Calculated properties

Formula  Space group  System  Theory  Remark  Result
(0001) surface of β-Si3N4 with 6.0 OH and 6.0 NH groups per square nanometre  -  reaction O-H* + MoO2(acac)2 → O-MoO2(acac)* + Hacac (MoO2(acac)2 = bis(acetylacetonato)dioxomolybdenum), 1.50 nm² cell  rev-vdW-DF2//r²SCAN+rVV10  r2SCAN+rVV10 missed its lab check on barriers; the slab has a lower form  ΔE‡ (from the adsorbed state) 0.72 eV; energy of the transition state with respect to the separated reactants -0.49 eV
the reaction H2* → 2 H* on Ru(10-15) precovered with 2.4 (Cp) per nm²  -  1.69 nm² cell  harmonic transition-state theory on optB88-vdW//rev-vdW-DF2  the same calculation in rev-vdW-DF2 missed its lab check on clean surfaces' barriers; the search may have missed a lower arrangement of the layer  log10(k_rev/s⁻¹) at 300 °C, per site at unit coverages 7.9; log10 γ (reaction probability per gas-phase collision with the surface, no blocking by the layer, 300 °C) 0.0
Al-site vacancy at the Al/Cu-terminated (001) facet of CuAl (C2/m)  -  ideal cut, lowest-energy termination, cell with β = 125°  r²SCAN + transition-state theory with r²SCAN vibrations  this method missed its lab check on pure metals' adatoms; its lowest form is Cu vacancy plus Cu on Al's site; a lower path may exist; an unusually large prefactor, for which the harmonic approximation is untested  log10 of the defect diffusivity perpendicular to [0-10] in cm²/s at 300 °C -14.9; log10 of the mass-transfer surface diffusivity δs·Ds in cm^3/s across [0-10] at 100 °C, stoichiometric composition -43.1; log10 of the mass-transfer surface diffusivity δs·Ds in cm^3/s across [0-10] at 300 °C, stoichiometric composition -30.2; log10 of the mass-transfer surface diffusivity δs·Ds in cm^3/s across [0-10] at 400 °C, stoichiometric composition -26.6
bare Si(100) slab with p(2×2) dimer buckling  -  Cl atom (bonded to Si of the surface) of the adsorbed product of the step HfCl4 → HfCl3* + Cl*, coverage 0.85 per nm²  HSE06 ΔSCF on r²SCAN+rVV10 geometries  not checked against measurements; the product may have lower forms  Cl 2p3/2 binding energy shift relative to Cl bonded to Hf in gas-phase HfCl4 -2.18 eV
amorphous In2O3  -  In atom (bonded to 5 O; to 6 O without the defect; 3.74 Å from the defect) at interstitial H (charge -1; as a hydroxyl; nearest metals In at 2.6 Å, In at 2.7 Å, In at 2.7 Å, In at 2.8 Å and In at 2.9 Å)  r2SCAN  such values missed their lab check, which had only other elements; a learned potential made the glass; it may ionize in a larger cell; metals trap two of the electrons, and in HSE06 such forms are almost never as stable as charge +1  ¹¹⁵In nuclear quadrupole coupling constant (C_Q) 257 MHz; EFG asymmetry parameter η 0.40
intermetallic Sr3Sn5  Cmcm  r2SCAN structure, axes b < a < c  r²SCAN + SOC  -  ballistic-limit conductance per cross-sectional area, current crossing the (111) plane 0.227 ×10¹⁵ S/m²
Al at the Σ7 (321)[-111] symmetric tilt grain boundary in bcc Mo  -  one solute atom per 0.93 nm²  RPBE  only its sign in r2SCAN was checked against measurements  Rice-Wang ΔW_sep per solute, most favorable free-surface site on either side of the fracture (< 0 embrittling) -0.51 eV
a-SiO2 slab with 4.1 surface OH per nm²  -  reaction [C4H9O3P]H* + MoCl5 → [C4H9O3P]MoCl4* + HCl at a full inhibitor layer of butylphosphonic acid (bound by BuPO3H2 + OH* → PC4H10O3* + H2O; 3.4 per nm²), less one molecule per cell,, 1.45 nm² cell, gas at 10 Pa  transition-state theory on optB88-vdW//r²SCAN+rVV10  not checked against measurements; a chelated product may be lower; no saddle was found; one patch of a glass that a learned potential made; the products lie above the transition state; the slab has a lower form; with estimated vibrations  lg(r_net / s⁻¹) per site, competing pathways excluded, T = 250 °C 2.4; lg(r_net / s⁻¹) per site, competing pathways excluded, T = 400 °C 4.1; lg(r_net / s⁻¹) per site, competing pathways excluded, T = 550 °C 4.0
amorphous HfO2 surface with OH at an areal density of 6.7 nm⁻²  -  N atom (in C11H24HfN3; bonded to H, 2 C and Hf; donating an H bond to O) of reacted HfCp(NMe2)3 (split into C9H17HfN2 (on O) and C2H7N (with H from the slab, with no bond to the surface)), coverage 0.84 per nm²  r²SCAN ΔSCF on r²SCAN+rVV10 geometries  its lab check passed, but had no case like this; one small patch, and a learned potential made the glass; other products may be lower  N 1s BE (vs. E_vac of the adsorbate-free surface, one-point calibration to experiment) 403.47 eV
hydroxylated α-Al2O3(0001) surface with 15.3 bridging OH groups per nm²  -  C atom (bonded to 3 H and C; one of 8 alike) of intact adsorbed Ti(OiPr)4, coverage 0.73 per nm²  r²SCAN ΔSCF on r²SCAN+rVV10 geometries  its lab check passed, but had no case like this  C 1s BE (vs. E_vac of the adsorbate-free surface, one-point calibration to experiment) 289.41 eV
the reaction Al(N(CH3)2)(CH3)2* → Al(N(CH3)2)(CH3)* + CH3* on Al-terminated Al3Ta(110)  -  -  RPBE//rev-vdW-DF2  this method puts whole depositions too far uphill  ΔrE for separately adsorbed species -0.06 eV
amorphous InGaZnO4  -  O atom (bonded to 1 Ga and 3 Zn; 2.67 Å from the defect) at an O vacancy holding two H (charge +2; as one H on metal and a hydroxyl; the missing O was bonded to 3 In and 1 Zn; nearest metals In at 1.8 Å, Zn at 2.0 Å, In at 2.4 Å, In at 2.6 Å and Ga at 3.5 Å)  LAK on r²SCAN geometries  such values missed their lab check; a learned potential made the glass; includes a lasting rearrangement of the glass  ¹⁷O C_Q -3.65 MHz
(0001) surface of cobalt with one adatom  -  reaction Co(PF3)* + PF3(g) → Co(PF3)2* at the added Co atom (originally bonded to 3 Co), 1.31 nm² cell  r²SCAN+rVV10  not checked against measurements; a state may be metastable  ligand-uptake reaction energy -1.62 eV
Mn at the coincidence interface of Cu(001) with TiN(001)  -  one solute atom per 0.83 nm², matched at 13:9 surface cells, rotated by 33.7°, TiN strained by 1.5% and 1.5%  PBEsol  the same calculation in r2SCAN missed its lab check; an idealized interface, with no sites tried inside the TiN  free-surface minus interface segregation energy per solute atom (Rice-Wang, negative = embrittling), with the solute on the Cu fracture surface 0.61 eV
intermetallic OsAl  Pm-3m  r2SCAN structure  LAK  -  ρ₀λ figure of merit in the constant-mean-free-path approximation 5.66 ×10⁻¹⁶ Ω m²
dissociation of adsorbed IrF6 into adsorbed IrF5 and F on Al-precovered Ir(111) (11.6 Al atoms per nm²)  -  1.03 nm² cell  harmonic transition-state theory on rev-vdW-DF2  this method missed its lab check on clean surfaces' barriers; the surface itself rearranges; the search may have missed a lower arrangement of the layer; no saddle was found on the path; may be too fast, as any rise to the separated fragments isn't counted; further bonds break past the saddle  log10 of the fraction of gas-phase collisions with the surface that lead to reaction at 300 °C 0.0
magnesia  -  As-for-O substitution  r2SCAN  -  arsenic Bader net charge at a total defect charge of +5 1.42 e; arsenic Bader net charge at a total defect charge of +4 0.82 e; arsenic Bader net charge at a total defect charge of +3 0.23 e; arsenic Bader net charge at a total defect charge of +2 -0.62 e; arsenic Bader net charge at a total defect charge of +1 -1.12 e; arsenic Bader net charge at a total defect charge of 0 -1.68 e
charge-compensated Dy-doped tetragonal Hf0.5Zr0.5O2 (P42/nmc) with Dy on 18.8% of cation sites and vacancies on 4.69% of O sites  -  stress-free, one quasi-random Hf13Zr13Dy6O61 cell  HSE06  not checked against measurements; the tetragonal cell is distorted, and is tetragonal only on average; nearer to cubic than to tetragonal  average high-frequency dielectric constant ε∞ 4.42
HfN  Fm-3m  dissolved Ta, rich limits set by the pure elements or spontaneous vacancies, ignoring other compounds  r2SCAN  this method missed its lab check  equilibrium activation energy Q for diffusion via Hf vacancies in the Hf-rich limit, measured from its lowest-energy site 5.39 eV; N-rich equilibrium activation enthalpy of diffusion via V_Hf, with its most stable site as the zero of energy 4.51 eV
amorphous indium gallium zinc oxide (In:Ga:Zn = 3:1:1 in atomic ratio) with interstitial hydrogen  -  charge -1, as a hydroxyl whose O is bonded to Zn at 2.01 Å, In at 2.13 Å, In at 2.63 Å, with the next O 2.11 Å from H  r2SCAN  a learned potential made the glass; this method's wavenumbers just missed their lab check  calculated harmonic O-H stretch frequency 3597 cm^-1; O–H distance 0.973 angstrom; Bader charge of H 0.58 e
gaseous Li(C5Me5)  -  -  PBE0-D3(BJ)  -  dipole moment of the molecule, μ 3.34 D; highest occupied molecular orbital (HOMO) energy -5.20 eV; computed energy difference between the LUMO and the HOMO 4.41 eV; ZPVE 584.8 kJ/mol; S° at T = 298 K 442 J/(mol K); strongest infrared absorption peak, harmonic wavenumber 3024 cm^-1
the aqueous cleavage of the Al-O bond of Al(OH)2(H2O)-OSi(OH)3 (a cluster model of a silicate of Al) by HCl  -  3 further explicit waters, etchant at 1 mol/L, its parts already together, a path on which the metal first binds the new group  ωB97M-V/SMD//B3LYP-D4  this method missed its lab check; includes the metal's uptake of water; the metal may hold too few waters; forms with a further bridge, which can be much lower, were left out  Gibbs free energy of the reactant complex relative to the separated reactants at 25 °C -27.6 kJ/mol; Gibbs free energy of the first transition state (Al-Cl bond formation) relative to the separated reactants at 25 °C -20.7 kJ/mol; Gibbs free energy of the first intermediate (bond intact, new non-water ligand on the metal) relative to the separated reactants at 25 °C -29.9 kJ/mol; relative free energy of the second transition structure (H transfer) at 25 °C, with the sum of the isolated reactants set to zero 6.4 kJ/mol; second-intermediate free energy referenced to the free reactants (bond not yet broken, entering group other than water bonded to the metal, 25 °C) 1.5 kJ/mol; Gibbs free energy of TS3 (Al-O bond cleavage) relative to the separated reactants at 25 °C 12.3 kJ/mol
Ir-for-Ta substitution in amorphous Ta75Si25  -  mean over sites  r2SCAN  a learned potential made the glass  Bader charge of Ir -1.92 e; QTAIM atomic volume of Ir 21.7 Å³; magnetic moment of the iridium atom, m(Ir) 0.0 Bohr magnetons; separation of the iridium atom from its closest neighbor 2.39 angstrom
free-standing Hf0.5Zr0.5O2 slab (parent phase: tetragonal P42/nmc, orientation: (001), cation layers: 6)  -  indexed on a 3.6 × 3.6 × 5.2 Å cell, Hf and Zr in alternate planes, at +1.5% biaxial strain, bare, held to its symmetry  HSE06 on r²SCAN+rVV10 geometries  not checked against measurements  parent-crystal energy at the film's strain, referenced to the bulk monoclinic P21/c phase at zero strain 156.0 meV per cation